The (0001) facet of C40 niobium disilicide [#180] (10.9 Å film) was studied in PET-MAD-S 1.6 (machine-learned potential), where its E$_{surf}$ equals 2.25 J/m^2.
The (101) facet of Ni$_{2}$TlSe$_{2}$ [#139] (11.0 Å film) was studied in PBEsol, where its vacuum work function equals 4.86 eV.
The (110) surface of B2 AlRu [Pm-3m] (8.5 Å film) was studied in RPBE, where its N(E) within ~0.2 eV of E$_{F}$ equals 0.871 states/eV per atom.
Within PBE+D3(BJ), a 2D sheet of ordered In$_{0.25}$Ga$_{0.75}$Se [#11] (1 layer) (remark: doubtful) is found to have a valence band maximum below the vacuum level of 5.82 eV.
Measurements on bulk CoB (Pnma) find a band gap of 0 eV (a metal, no gap). The (010) facet of cobalt monoboride [#63] (10.7 Å film) was studied in PBEsol, where its calculated E$_{g}$ equals 0.00 eV.
The (11$\bar{2}$0) facet of ordered Ga$_{0.75}$Al$_{0.25}$P$_{0.5}$As$_{0.5}$ [#160] (7.9 Å film) was studied in PBEsol, where its CBM depth below vacuum equals 4.22 eV.
A (110) film of InN (about 8 Å thick, with Al for the outermost In) was studied in RPBE, where its calculated E$_{g}$ equals 0.00 eV.
The (11-20) surface of KCaCO3F [P-6m2] (5.2 Å film) was studied in PBE, where its average nearest-neighbor distance equals 1.799 angstrom, its film thickness measured between the outermost atomic centers equals 4.483 angstrom and its minimum distance between any two atoms equals 1.271 angstrom.
Within PET-MAD-S 1.6 (machine-learned potential), the (001) facet of iridium disulfide [#205] (8.5 Å film) is found to have an E$_{surf}$ of 0.75 J/m^2.
The (100) facet of NaZnP [#129] (12.0 Å film) was studied in PBE+D3(BJ), where its valence band maximum below the vacuum level equals 3.68 eV.
The (10$\bar{1}$0) facet of HfSiC$_{2}$ [#186] (5.8 Å film) was studied in PBE, where its valence band maximum below the vacuum level equals 4.72 eV.
A vanadium atom occupying a molybdenum lattice site in ordered Mo$_{0.5}$W$_{0.5}$S$_{2}$ [#187] (under -1% of biaxial strain in the (0001) plane, 1 in 4) was studied in PBE+D3(BJ), where its cell parameter a equals 3.119 angstrom, its lattice constant c equals 11.96 angstrom, its average distance from the dopant site to its 6 nearest neighbors equals 2.335 angstrom and its relative change in volume per atom equals -1.538 %.
The (001) surface of GeSiO4 [P21/c] (4.7 Å film) was studied in LDA, where its valence band maximum below the vacuum level equals 8.42 eV.
Within PBEsol, tetragonal SrTiO3 [I4/mcm] (remark: doubtful) is found to have a harmonic average of the effective mass of holes over crystal directions of 1.522 m_0.
The (101) surface of Zr2Fe [I4/mcm] (8.3 Å film) was studied in r2SCAN, where its average nearest-neighbor distance equals 2.521 angstrom, its film thickness measured between the outermost atomic centers equals 6.870 angstrom and its minimum distance between any two atoms equals 2.460 angstrom.
The (10$\bar{1}$0) facet of Cu$_{2}$Al$_{3}$ [#164] (14.4 Å film) was studied in LDA, where its E$_{surf}$ equals 1.71 J/m^2.
Within PBE, a neutral niobium monovacancy in Nb$_{3}$CN$_{2}$ [#155] (24-atom cell, from the pure elements) (remark: doubtful: it includes the strain energy of another functional's geometry) is found to have an energy of formation of 3.82 eV.
The (001) facet of rocksalt rubidium fluoride (14.4 Å film) was studied in PBEsol, where its valence band maximum below the vacuum level equals 5.75 eV.
Within PBEsol, a 2D sheet of BaFI is found to have a cell parameter a of 4.449 angstrom, an average nearest-neighbor distance of 2.935 angstrom and a separation of the outermost nuclei along the surface normal of 6.031 angstrom.
Within PBEsol, a neutral aluminum monovacancy (site 2 of 2) in ordered In$_{0.25}$Al$_{0.75}$P [#121] (32-atom cell) (remark: doubtful: the moment doesn't fit the electron count, so bands are partly filled on this k-mesh) is found to have a net spin magnetisation per cell of 0.708 μB and a maximum atom-resolved spin moment of 0.057 μB.
Within PBE, the (010) facet of YAl$_{3}$N$_{4}$ [#8] (6.6 Å film) is found to have an E$_{surf}$ of 1.22 J/m^2.
Within PBE, Li4Ag4S3O [Imm2] is found to have a calculated E$_{g}$ of 1.32 eV.
Within PBE+D3(BJ), NbOSe [#186] (remark: without LO-TO splitting) is found to have a highest Γ-point phonon frequency of 462 1/cm.
A neutral silicon monovacancy (site 1 of 4) in ordered Sn$_{0.0625}$Ge$_{0.0625}$Si$_{0.875}$ [#115] (32-atom cell) was studied in r2SCAN, where its mean outward relaxation of the nearest neighbours around the defect equals -0.075 angstrom and its largest displacement magnitude among host-lattice atoms equals 0.336 angstrom.